Within ωB97M-V//ωB97X-D3(BJ), the gas-phase dissociative ionization e⁻ + Mo(NtBu)2Cl2 → Mo(NtBu)2Cl⁺ + Cl + 2 e⁻ (remark: not checked against measurements) is found to have a thermochemical threshold at 0 K of 11.51 eV.
the gas-phase dissociative electron attachment e⁻ + MoCpCl → MoCl + Cp⁻ was studied in ωB97M-V//ωB97X-D3(BJ) (remark: not checked against measurements), where its thermochemical threshold at 0 K equals 2.05 eV.
the gas-phase dissociative electron attachment e⁻ + Fe(C4H6)(CO)3 → Fe(CO)3⁻ + 1,3-C4H6 (ligand: butadiene) was studied in B2GP-PLYP-D3(BJ)//ωB97X-D3(BJ) (remark: not checked against measurements; the double hybrid and the other functionals disagree; a ground state's spin is unsure; spin-contaminated), where its thermochemical threshold at 0 K equals 2.10 eV.
Within B2GP-PLYP-D3(BJ)//ωB97X-D3(BJ), the gas-phase dissociative ionization e⁻ + GaMe(NCO) → Ga(NCO)⁺ + CH3 + 2 e⁻ (remark: not checked against measurements) is found to have a thermochemical threshold at 0 K of 10.67 eV.
Within PBE0-D3(BJ)//ωB97X-D3(BJ), the gas-phase dissociative ionization e⁻ + i-C3F7OCH3 → i-C3F7⁺ + OCH3 + 2 e⁻ (parent molecule: heptafluoroisopropyl methyl ether) is found to have a thermochemical threshold at 0 K of 13.67 eV.
the gas-phase dissociative electron attachment e⁻ + BCl(NEt2) → B(NEt2) + Cl⁻ was studied in ωB97M-V//ωB97X-D3(BJ) (remark: not checked against measurements), where its thermochemical threshold at 0 K equals 0.06 eV.
Within PBE0-D3(BJ)//ωB97X-D3(BJ), the gas-phase dissociative ionization e⁻ + WCp2H2 → WCpH2 + Cp⁺ + 2 e⁻ (remark: not checked against measurements; a ground state's spin is unsure) is found to have a thermochemical threshold at 0 K of 13.68 eV.
Within PBE0-D3(BJ)//ωB97X-D3(BJ), the gas-phase ion-pair formation e⁻ + TaCl5(NHMe2) → TaCl5⁻ + HNMe2⁺ + e⁻ (remark: not checked against measurements) is found to have a thermochemical threshold at 0 K of 6.84 eV.
electron-impact dissociative attachment of PO2Cl gas forming POCl and O⁻ was studied in r2SCAN-D4//ωB97X-D3(BJ) (remark: not checked against measurements), where its thermochemical threshold at 0 K equals 3.54 eV.
the gas-phase dissociative electron attachment e⁻ + SiEt3Cl → SiEt3⁻ + Cl was studied in ωB97M-V//ωB97X-D3(BJ) (remark: not checked against measurements), where its thermochemical threshold at 0 K equals 4.13 eV.
the gas-phase dissociative electron attachment e⁻ + Mg(OEt) → Mg + OEt⁻ was studied in PBE0-D3(BJ)//ωB97X-D3(BJ) (remark: not checked against measurements), where its thermochemical threshold at 0 K equals 0.91 eV.
the gas-phase dissociative ionization e⁻ + AlCl(OH)2 → Al(OH)2 + Cl⁺ + 2 e⁻ was studied in CCSD(T)//ωB97X-D3(BJ) (remark: not checked against measurements), where its thermochemical threshold at 0 K equals 18.01 eV.